| Compound | Symmetry | Method | Remark | ΔE_f [eV per atom] | measured |
|---|---|---|---|---|---|
| BaSi7P10 | P1 | PBEsol | - | -0.31 | - |
| Ti2PtNi2 | P4/mbm | r²SCAN | - | -0.67 | - |
| K3NbO2SeS | Cm | SCAN | doubtful: it includes the strain energy of another functional's geometry | -1.94 | - |
| BiInSb2Se6 | Cm | r²SCAN+D4 | - | -0.41 | - |
| Hf4ZrC2N3 | C2/m | r²SCAN | - | -1.65 | - |
| MoNi9Al2 | P4/mmm | MACE-MPA-0 (machine-learned potential) | - | -0.33 | - |
| vacancy-ordered double perovskite rubidium hexachlorostannate(IV) | - | PET-OMat-S+D3(BJ) (machine-learned potential) | - | -1.81 | formation enthalpy -1529 kJ/mol (single crystal, 298 K) |
| PdCuZnAl | F-43m | r²SCAN | - | -0.47 | - |
| Ba2TiRuO6 | Fm-3m | r²SCAN | - | -2.73 | - |
| MgSnPb3Se5 | Cm | HSE06 | - | -0.70 | - |
| Mg4SnGeO8 | F-43m | RPA@r²SCAN | - | -2.60 | - |
| La2CoRh3Pt6 | C2/m | SevenNet-0 (machine-learned potential) | not the ground state | -0.57 | - |
| Cd4MgS3Se2 | Cm | r²SCAN | - | -0.93 | - |
| PtPdSe2S2 | C2/m | LDA | doubtful: it includes the strain energy of another functional's geometry | -0.37 | - |
| BaSrPtO3 | C2/m | HSE06 | - | -2.08 | - |
| In2Ga4SeS5 | Cm | PET-MAD-S 1.6+D3(BJ) (machine-learned potential) | - | -0.77 | - |
| RbLiSnCl6 | P312 | PBEsol | - | -1.47 | - |
| CdSbAsO5 | P-1 | LDA | doubtful: it includes the strain energy of another functional's geometry | -1.51 | - |
| Zr2IClBr4 | Amm2 | vdW-DF2 | - | -1.76 | - |
| CaPtGeSi2 | I4mm | HSE06 | doubtful: it includes the strain energy of another functional's geometry | -0.65 | - |
| Rb2In2Se3S | Pm | HSE06 | - | -0.94 | - |
| YIrGe | Pnma | OFR2 | doubtful: it includes the strain energy of another functional's geometry | -0.99 | - |
| VSn2 | I4/mcm | HSE06 | doubtful: it includes the strain energy of another functional's geometry | -0.06 | - |
| TaTiVSnS8 | P2/m | rev-vdW-DF2 | - | -0.98 | - |
| Ga2Si2O7 | C2/m | HSE06 | - | -2.46 | - |
| Cu2HgSiTe2S2 | Fmm2 | SCAN | doubtful: it includes the strain energy of another functional's geometry | -0.28 | - |
| Sr2AgCuBiAs | Cm | r²SCAN | - | -0.77 | - |
| K2Li2TiSe4 | C222 | MACE-MPA-0 (machine-learned potential) | - | -1.28 | - |
| La2SeS3 | Pc | vdW-DF-cx | doubtful: it includes the strain energy of another functional's geometry | -2.13 | - |
| MnGe2 | I4/mcm | r²SCAN | - | 0.07 | - |
| Ba2AuSb | P4/mmm | PBEsol | - | -0.84 | - |
| LuTaO4 | I41/a | HSE06 | - | -3.37 | - |